{"formula": "TiNbAlC", "sg": "P-6m2", "case": "(11-20)-oriented surface, 6.1 Å thick film", "xc": "GGA-PBE", "electron work function [eV]": 3.36}
{"formula": "RuCoGa2", "sg": "P4/mmm", "case": "(110)-oriented surface, 4.1 Å thick film", "xc": "GGA-PBEsol", "electron work function [eV]": 4.83}
{"formula": "MoFe2B4", "sg": "Immm", "case": "(001)-oriented surface, 18.8 Å thick film", "xc": "GGA-PBEsol", "electron work function [eV]": 4.68}
{"formula": "L21 VCo2Al", "case": "(110)-oriented surface, 6.0 Å thick film", "xc": "WC", "electron work function [eV]": 4.55}
{"formula": "CoNi2Si6", "sg": "I4/mmm", "case": "(100)-oriented surface, 7.6 Å thick film", "xc": "GGA-PBE", "electron work function [eV]": 4.87}
{"formula": "MnFe", "sg": "Pm-3m", "case": "(110)-oriented surface, 11.6 Å thick film", "xc": "LDA", "remark": "doubtful", "electron work function [eV]": 5.14}
{"formula": "epsilon-TaN", "sg": "P-62m", "case": "(10-10)-oriented surface, 16.5 Å thick film", "xc": "GGA-PBEsol", "electron work function [eV]": 4.45, "experiment": "TaN (phase not stated): work function 4.3 eV (film, approximate, gate metal)"}
{"formula": "TiTaSi4", "sg": "F222", "case": "(110) surface, 8.2 Å film", "xc": "GGA-PBE", "electron work function [eV]": 4.34}
{"formula": "O'3-NaNiO2", "case": "(100)-oriented surface, 7.5 Å thick film", "xc": "GGA-PBEsol", "electron work function [eV]": 5.78}
{"formula": "TiNiGe2", "sg": "Pmn2_1", "case": "(100)-oriented surface, 5.8 Å thick film", "xc": "GGA-PBEsol", "electron work function [eV]": 4.52}
{"formula": "NiAl3", "sg": "R-3m", "case": "(11-20)-oriented surface, 8.6 Å thick film", "xc": "r²SCAN+rVV10", "electron work function [eV]": 4.29}
{"formula": "WGeSi", "sg": "Cmcm", "case": "(010)-oriented surface, 16.1 Å thick film", "xc": "GGA-PBEsol", "electron work function [eV]": 4.38}
{"formula": "SrScSi4", "sg": "I-4m2", "case": "(100)-oriented surface, 8.4 Å thick film", "xc": "GGA-PBEsol", "electron work function [eV]": 3.41}
{"formula": "Na2CdSi", "sg": "F-43m", "case": "(110)-oriented surface, 12.3 Å thick film", "xc": "GGA-PBE", "electron work function [eV]": 2.20}
{"formula": "TaMoN2", "sg": "P-3m1", "case": "(10-10)-oriented surface, 10.0 Å thick film", "xc": "GGA-PBE", "electron work function [eV]": 4.20}
{"formula": "Au2InSn", "sg": "Pmn2_1", "case": "(100)-oriented surface, 6.1 Å thick film", "xc": "GGA-PBEsol", "electron work function [eV]": 4.35}